Calculated properties

Q: What does LAK on r2SCAN geometries give for a Ga atom (bonded to 4 O; 3.57 Å from the defect) at an O vacancy (charge +2; the missing O was bonded to 2 In and 1 Ga; nearest metals In at 2.3 Å, In at 2.5 Å, Ga at 3.0 Å, In at 3.2 Å and Ga at 3.4 Å) in amorphous InGaZnO4 (remark: such values missed their lab check; a learned potential made the glass)?
A: The quadrupole coupling C_Q of ⁷¹Ga is 14.2 MHz.

Q: What does optB88-vdW//r2SCAN+rVV10 give for the reaction Ru(chd)(CO)3 → Ru(chd)(CO)2* + CO (Ru(chd)(CO)3 = tricarbonyl(1,3-cyclohexadiene)ruthenium) at a full inhibitor layer of bis(dimethylamino)dimethylsilane (bound by SiMe2(NMe2)2 + H* → SiC4H12N* + C2H7N; 0.7 per nm²) on methylated amorphous SiO2 (a model of SiOCH), with 2.8 Si-CH3 and 1.4 OH per nm² (1.45 nm² cell) (remark: not checked against measurements; a spectator ligand has slipped on or left its metal; from a constrained structure, not a true saddle; one patch of a glass that a learned potential made; the constraint may raise the top; the slab may have a lower form; the true top may be higher)?
A: The transition-state energy (relative to the separated reactants) is 1.42 eV, the activation barrier (from the adsorbed state) is 2.26 eV and the shift of the transition-state energy by the inhibitor (inhibited less uninhibited surface, each at its best site) is 0.76 eV.